First-principles data

Crystal & Symmetry & System & Theory & Remark & Result & experiment \\
\hline
Ca$_8$Y$_2$Ni$_{16}$GeSi$_3$ & #14 & (100) facet & RPBE & - & adsorption energy of intact N$_2$ (RPBE) -0.81 eV & - \\
Rb2Ag2HfTe4 & P42/mcm & interstitial H & the study of a defect (r2SCAN, against HSE06's band edges) & - & defect formation energy E$_f$ (E$_F$ at midgap, most favorable chemical potentials) 1.70 eV; ΔE$_{form}$(H_i, q = +1) at the VBM 1.19 eV & - \\
wurtzite beryllium oxide & - & - & DFT-HSE06 & - & calculated band-gap energy 9.6 eV & band gap = 10.6 eV \\
Bi2Pd3S6 & P-3m1 & - & DFT-HSE06 & - & calculated smallest direct band-gap energy E$_g$,dir 1.20 eV; bandgap calculated with spin–orbit coupling (SOC) 0.92 eV & - \\
CaNdNiTaO$_6$ & #4 & (001) facet & band alignment (HSE06, as a correction to r2SCAN+U) & from the mean of two faces 1.2 eV apart; about 1.3 eV more on a face of like energy; 4f levels left out & HSE06 VBO for holes coming from GaAs 0.81 eV & - \\
BeZnSi$_2$As$_4$ & #7 & - & DFT-r2SCAN & - & volume per atom 20 Å3/atom & - \\
half-Heusler MgNiSb & F-43m & (110) surface, no spin & r2SCAN+rVV10 & - & E$_{vac}$ − E$_F$ 4.3 eV & - \\
calcium hexafluorosilicate & P6₃/m & - & DFT-r2SCAN & - & volume per atom 13 Å3/atom & - \\
V$_3$S & #133 & - & DFT-r2SCAN & - & ρ 6.17 g cm⁻³; energy relative to the most stable decomposition products 32 meV per atom; atomisation energy per atom 4.87 eV/atom; DOS(E$_F$) 0.63 per eV per atom & - \\
RaAg2GeS4 & P3121 & - & r2SCAN+rVV10 & - & modulus of elasticity in shear 20 GPa; elastic modulus (E) 52 GPa & - \\
In$_6$Se$_7$ & #11 & - & r2SCAN+rVV10 & - & ρ 6.16 g cm⁻³; energy relative to the most stable decomposition products 16 meV per atom; atomisation energy per atom 3.32 eV/atom & - \\
ZnSbTe & #62 & (001) facet & DFT-r2SCAN & - & surface energy per unit area 0.2 J m-2 & - \\
TaMo$_5$HTe$_8$ & #144 & - & DFT-r2SCAN & - & modulus of elasticity in shear 18 GPa; elastic modulus (E) 46 GPa & - \\
K2VSbS5 & P21/m & - & an optimally tuned hybrid (PBE-based) & - & tuned amount of Fock exchange in the short range 33.0 %; spread of the Wannier function used for tuning 2.15 Å² & - \\
CsZr$_3$Se$_6$ & #8 & - & DFT-r2SCAN & - & E$_f$ -1.7 eV/atom & - \\
olivine-type Ca$_2$SiSe$_4$ & - & - & DD-RSH-CAM with spin-orbit coupling & - & calculated DD-RSH-CAM E$_g$(min. direct) − E$_g$(fundamental) 0.00 eV & - \\
Ni$_{19}$FeO$_{20}$ & #12 & V$_{Ni}^{0}$ defect, Ni-rich & r2SCAN+U & - & ΔE$_f$ 0.7 eV & - \\
CdPd2Te6 & R-3 & - & r2SCAN+rVV10 & - & calculated band-gap energy 0.0 eV & - \\
Ga$_4$GeSiTe$_4$ & #156 & - & r2SCAN+rVV10 & - & modulus of elasticity in shear 21 GPa; elastic modulus (E) 51 GPa & - \\
Ti$_4$Co$_2$Ge$_3$ & #38 & - & DFT-r2SCAN & - & modulus of elasticity in shear 81 GPa; elastic modulus (E) 205 GPa & - \\
(100)-oriented PrRu₂Si₂ surface & #70 & - & DFT-r2SCAN & - & surface energy per unit area 1.7 J m-2 & - \\
NiCuC & P-3m1 & - & DFT-r2SCAN & the magnetic order is undecided & net spin moment 0.2 Bohr magnetons per atom & - \\
Ga$_2$Al$_4$CrV$_4$SiO$_{24}$ & #1 & - & DFT-r2SCAN & - & volume per atom 12 Å3/atom & - \\
boron arsenide (BAs) & #186 & - & DFT-r2SCAN & - & calculated band-gap energy 1.5 eV & BAs (zincblende, F-43m): band gap = 1.82 eV \\